Simulation summary

harmonic transition-state theory on rev-vdW-DF2 gives the ligand-dissociation step Mo((CH<sub>3</sub>)<sub>3</sub>CN)* ⟶ Mo* + (CH<sub>3</sub>)<sub>3</sub>CN* at the Mo(111) surface (remark: this method missed its lab check on barriers) a decadic logarithm of the forward rate coefficient in s⁻¹ at 200 °C of 4.0, a decadic logarithm of the forward rate coefficient in s⁻¹ at 300 °C of 5.5, a decadic logarithm of the forward rate coefficient in s⁻¹ at 400 °C of 6.6 and a log10(k<sub>rev</sub>/s⁻¹) at 300 °C, per site at unit coverages of 7.5. transition-state theory on HSE06-D3(BJ)//r2SCAN+rVV10 predicts that trimethoxy(phenyl)silane adsorbed on methyl-terminated amorphous SiO<sub>2</sub> with residual OH (2.8 Si-CH<sub>3</sub> and 1.4 OH per nm²), a model of SiOCH (1.45 nm² cell, gas at 10 Pa) (remark: not checked against measurements; one patch of a glass that a learned potential made; the slab may have a lower form) has a log10(θ) at adsorption-desorption equilibrium for the intact molecule, 250 °C, reactions ignored of -4.1. r2SCAN + SOC gives Ta6Ga5 (space group P63/mmc) (r2SCAN structure) a ⟨v<sub>F</sub>⟩ of 3.21 ×10⁵ m/s. one-shot HSE06 on r2SCAN+rVV10 orbitals and geometries gives a free-standing (010) film of 6 cation layers cut from non-polar orthorhombic (Pbcn) Hf0.5Zr0.5O2 (indexed on a 4.9 × 5.7 × 5.2 Å cell, Hf and Zr in alternate planes, with 2 H2O taken up on each face per 26 Å² cell) (remark: not checked against measurements; it may have no barrier to the lower form; sensitive to the arrangement of H; only metastable) an ionisation potential shift relative to the clean slab (measured from the bulk valence band maximum, averaged over the two faces) of -1.30 eV. transition-state theory on optB88-vdW//r2SCAN+rVV10 gives the reaction N-H* + MoCl5 → N-MoCl4* + HCl at a full inhibitor layer of butanoic acid (bound by nPrCOOH + NH2* → C4H7O2* + NH3; 4.3 per nm²) on amorphous Si<sub>3</sub>N<sub>4</sub> with surface densities of 4.3 NH<sub>2</sub> and 4.3 NH per nm² (1.16 nm² cell, gas at 10 Pa) (remark: not checked against measurements; from a constrained structure, not a true saddle; its edge-sharing tetrahedra may be unusually reactive; its electronic state is in doubt; one patch of a glass that a learned potential made; the slab has a lower form; with estimated vibrations) an Arrhenius E<sub>a</sub> of the reaction from the adsorbed state at 400 °C of 1.89 eV and a decadic logarithm of the rate coefficient in s⁻¹ for reaction out of the adsorbed state at 400 °C of -3.5. rev-vdW-DF2 on r2SCAN+rVV10 geometries gives one He atom in F-doped silicon oxide (SiOF) with 7 at.% F (amorphous Si<sub>36</sub>F<sub>8</sub>O<sub>68</sub> model) (at one cell's lowest site, centred 3.16 Å from the nearest atom of the undisturbed glass, closest contact He to O 3.16 Å) (remark: not checked against measurements; the glass is a bond-switching model) a dissolution energy (referenced to the free gas, negative if favorable) of -0.06 eV. HSE06-D3//r2SCAN+rVV10 predicts that Ta(NtBu)(NEt2)3 adsorbed on fluorinated monoclinic HfO2(-111), with 18.3 F per nm² (coverage 0.57 per nm², intact) (remark: not checked against measurements; the surface is metastable, as it has a lower form; a bond of the surface opens) has an adsorption energy E<sub>ads</sub> (negative = exothermic) of -1.96 eV. PBE0-D3(BJ)//ωB97X-D3(BJ) predicts that the homogeneous gas-phase protolytic reaction between NiCl<sub>2</sub> and CH<sub>3</sub>OH producing Ni(CH<sub>3</sub>O)Cl and HCl (remark: the same calculation in ωB97M-V missed its lab check on transition metals' reaction enthalpies) has a ΔH<sub>rxn</sub> at 298 K of 53.9 kJ mol⁻¹.